When ScSiGe (Cmcm) is calculated with DFT-r2SCAN, the formation energy per atom is -0.43 eV per atom. When Sn₄Ti (Cmmm) is calculated with r2SCAN+D3(BJ), the average volume per atom is 24.9 Å3/atom. We ran rev-vdW-DF2 on PbGe₆Se₃Te₄ (R3m) and found that its electron effective mass is 0.33 m₀. When Mn₄Si₇ (P-4c2) is calculated with DFT-HSE06, the electron effective mass is 1.45 m₀. We ran PBE0 on LiNbO3-type SnZnO₃ (ε_biax = -0.75% in the (11-20) plane) and found that its computed direct gap Eg,dir is 3.908 eV. Experimentally, unstrained SnZnO3 (R3c) has a band gap of 3.4 eV. We ran PBEsol+D3(BJ) on GaAuS₂ (I-42d) (remark: doubtful: it includes the strain energy of another functional's geometry) and found that its formation energy per atom is -0.41 eV per atom. We ran DFT-r2SCAN on Ti4C2PSe (P-6m2) and found that its second-order elastic constant C33 is 366.2 GPa, its second-order elastic constant C44 is 161.6 GPa, its Poisson's ratio (Voigt–Reuss–Hill average) is 0.205, its polycrystalline longitudinal sound velocity is 8.363 km s⁻¹, its vt (polycrystal) is 5.095 km s⁻¹ and its Debye temperature from elastic constants is 712.6 K. When TiHfCa₃O₇ (I4mm) (pressure: 8 GPa) is calculated with DFT-r2SCAN, the a-axis lattice constant is 3.913 Å, the c is 19.44 Å, the density is 5.116 g/cm³, the nearest-neighbor distance averaged over all atoms is 2.044 Å, the minimum distance from Ca to its nearest neighbors is 2.172 Å and the longest Ca–neighbour distance in the first coordination sphere is 2.828 Å.